C2Cl16Si6 [P-1] (at 4.5 GPa) was studied in DFT (LDA), where its theoretical smallest direct gap equals 4.161 eV.

Rb₂SrCaAsP [Pm, No. 6] (+3% uniaxial strain along [100]) was studied in AM05, where its theoretical smallest direct gap equals 1.186 eV.

ordered Cd₀.₆Zn₀.₄S [I-4m2, No. 119] was studied in DFT-r2SCAN, where its theoretical smallest direct gap equals 1.821 eV.

Rb₃K₂LiBi₂ [R-3m, No. 166] was studied in DFT-HSE06, where its theoretical smallest direct gap equals 0.779 eV, its hole mass (harmonic mean over directions) equals 0.965 m_e, its shear modulus (Hill average) equals 5.33 GPa, its Young's modulus (Hill average) equals 13.87 GPa, its elastic constant C11 equals 24.88 GPa and its elastic constant C12 equals 8.73 GPa.